Crystal  Symmetry  Case  Theory  Strain energy [meV per atom]  Mean in-plane stress (negative in compression) [GPa]
rhombohedral BiSbSTe2  #160  +2% biaxial strain in the (0001) plane  PBEsol+D3(BJ)  5.057  1.482